* monoclinic HfO2 (P2_1/c, monoclinic), Sn–Nb complex (Sn_{Hf}–Nb_{Hf}), charge 0, spin 1/2, about C1 symmetry, nucleus: Hf with 7 O at 2.03 to 2.25 Å, 3.28 Å from the atom with the most spin: HSE06 (remark: hardly checked against measurements for such a metal; the isotropic part lacks core polarization) ¹⁷⁷Hf HFC principal value Aii (lowest in magnitude) 6.31 MHz, ¹⁷⁷Hf A-tensor eigenvalue of intermediate magnitude 6.62 MHz, ¹⁷⁷Hf principal hyperfine coupling constant (largest in magnitude) 7.39 MHz